Simulation summary

Task: estimate the r2SCAN result for CaNi6Ga4 [P-6m2, #187].
Answer: unscreened free-carrier plasma energy ħω_p 3.46 eV, minimum Drude plasma frequency over polarization directions 3.13 eV, lowest bulk plasmon energy 14.48 eV, Q_LSP (−ε′/ε″) at 633 nm 0.32, solar-weighted absorptance of an optically thick sample 39 % and daylight transmittance of a 10 nm film 27 %

Task: estimate the r2SCAN result for Mn3Ni5 [Cmmm, #65].
Answer: unscreened free-carrier plasma energy ħω_p 3.76 eV, minimum Drude plasma frequency over polarization directions 3.46 eV, lowest bulk plasmon energy 11.43 eV, solar-weighted absorptance of an optically thick sample 37 %, daylight transmittance of a 10 nm film 11 % and spectral width of the indefinite-permittivity range 0.00 eV

Task: estimate the r2SCAN result for La2NiCuC [P4/mmm].
Answer: unscreened free-carrier plasma energy ħω_p 4.30 eV, minimum Drude plasma frequency over polarization directions 3.68 eV, lowest bulk plasmon energy 7.79 eV, solar-weighted absorptance of an optically thick sample 45 %, daylight transmittance of a 10 nm film 30 % and spectral width of the indefinite-permittivity range 0.00 eV

Q: What does r2SCAN give for Ca3Pd8Bi [R3m, #160]?
A: The unscreened free-carrier plasma energy ħω_p is 2.96 eV, the minimum Drude plasma frequency over polarization directions is 2.59 eV, the lowest bulk plasmon energy is 9.19 eV, the Q_LSP (−ε′/ε″) at 633 nm is 0.25, the solar-weighted absorptance of an optically thick sample is 41 % and the daylight transmittance of a 10 nm film is 26 %.